Simulation summary

monoclinic BaZnSbTe₄ (C2/m); r2SCAN meta-GGA; density 5.20 g/cm³; energy above competing phases 54 meV/atom; cohesive energy 2.94 eV/atom
orthorhombic Ti₂MnNiSi₂ (Pmn2₁); r²SCAN+rVV10; formation energy -0.76 eV/atom
rhombohedral Mn₃WO₆ (R3); r²SCAN+U; density 6.41 g/cm³; energy above competing phases 9 meV/atom
monoclinic Pb₃CdZn₂O₆(OH)₆ (P2₁/c); r²SCAN+rVV10; density 7.38 g/cm³; energy above competing phases 4 meV/atom; cohesive energy 3.80 eV/atom
tetragonal Fe₃B₂ (P4/mbm); r2SCAN meta-GGA; bulk modulus 234 GPa
Cs7KTl4Mn4Br12Cl12 (Cm); HSE06 hybrid DFT; mean altermagnetic splitting in HSE06 0.179 eV
trigonal Ni₂WO₆ (P312); r²SCAN+U; largest atomic moment 1.70 μB; magnetisation 0.25 T; lead of parallel spins over the best other order 2 meV per magnetic atom
monoclinic Zr₂TiN₄ (C2/m); r2SCAN meta-GGA; density 5.66 g/cm³; energy above competing phases 3 meV/atom; cohesive energy 6.80 eV/atom